Crystal; Symmetry; Case; Theory; Remark; Result
ordered Ga₀.₅Al₀.₅P; No. 115; v_Al; r2SCAN with HSE06 band edges; further charges may be stable; "N_unpaired (q = +3) 0.00; N_unpaired (q = +1) 0.00; N_unpaired (q = -1) 2; N_unpaired (q = -2) 1; N_unpaired (q = -3) 0.00"
BaMgO2; Cmcm; N on O's site, site 4c at 0 0.69 0.25; r2SCAN with HSE06 band edges; -; "N_unpaired (q = +1) 2; N_unpaired (q = 0) 1; N_unpaired (q = -1) 0.00"
silver indium gallium telluride (Ag₂InGaTe₄); No. 82; v_Te; r2SCAN+rVV10 with HSE06 band edges; -; "N_unpaired (q = +2) 0.00; N_unpaired (q = 0) 0.00; N_unpaired (q = -1) 1; N_unpaired (q = -2) 0.00"
MgSnAsP; I212121; O on As's site; r2SCAN+rVV10 with HSE06 band edges; -; "N_unpaired (q = +1) 0.00; N_unpaired (q = 0) 1; N_unpaired (q = -1) 0.00"
wolframite InTaO₄; -; Hᵢ; r2SCAN with HSE06 band edges; -; "N_unpaired (q = +1) 0.00; N_unpaired (q = 0) 1; N_unpaired (q = -1) 0.00"
NaVO₂F₂; No. 4; F_O, site 2a: 0.41 0.51 0.86; r2SCAN with HSE06 band edges; "further charges may be stable; Its formation energy is below zero at every Fermi level, so either the crystal takes up this defect in bulk, or a competing phase that would limit it isn't listed"; "N_unpaired (q = +1) 0.00; N_unpaired (q = 0) 1"
MgAl2S4; Pnma; Mg vacancy; r2SCAN with HSE06 band edges; further charges may be stable; "N_unpaired (q = +4) 0.00; N_unpaired (q = +2) 0.00; N_unpaired (q = 0) 0.00; N_unpaired (q = -1) 1; N_unpaired (q = -2) 0.00"
gallium nitride (GaN); -; Co_Ga; r2SCAN with HSE06 band edges; -; "N_unpaired (q = +2) 0.00; N_unpaired (q = 0) 4; N_unpaired (q = -1) 3"
MgZn2(AsO4)2; P21/c; Mo on As's site; r2SCAN with HSE06 band edges; -; "N_unpaired (q = +1) 0.00; N_unpaired (q = 0) 1; N_unpaired (q = -1) 0.00"
zirconium titanium oxide (Zr₅Ti₇O₂₄); No. 7; Eu_Zr, site 2a: 0.78 0.25 0.72; r2SCAN with HSE06 band edges; further charges may be stable; "N_unpaired (q = +2) 3; N_unpaired (q = +1) 4; N_unpaired (q = 0) 5; N_unpaired (q = -1) 6; N_unpaired (q = -2) 7"
BiPO₄; No. 11; Fe_Bi; r2SCAN with HSE06 band edges; -; "N_unpaired (q = 0) 5; N_unpaired (q = -1) 4"
SrSi₇N₁₀; No. 7; Nᵢ; r2SCAN with HSE06 band edges; -; "N_unpaired (q = +2) 1; N_unpaired (q = +1) 0.00; N_unpaired (q = 0) 1; N_unpaired (q = -1) 0.00; N_unpaired (q = -3) 0.00"
Y3ONS2; C2/m; S on O's site; r2SCAN with HSE06 band edges; -; "N_unpaired (q = +1) 1; N_unpaired (q = 0) 0.00"
cesium praseodymium sulfide (CsPrS₂); No. 166; P_S; r2SCAN+rVV10 with HSE06 band edges; further charges may be stable; "N_unpaired (q = +3) 0.00; N_unpaired (q = 0) 1; N_unpaired (q = -1) 0.00"
BaSrZn2O2Se2; P3m1; Li on Sr's site; r2SCAN with HSE06 band edges; further charges may be stable; "N_unpaired (q = 0) 1; N_unpaired (q = -1) 0.00"
barium tin oxide (Ba₄Sn₃O₁₀); No. 139; Al_Sn, site 2a: 0 0 0; r2SCAN with HSE06 band edges; -; "N_unpaired (q = +2) 1; N_unpaired (q = +1) 0.00; N_unpaired (q = 0) 1; N_unpaired (q = -1) 0.00"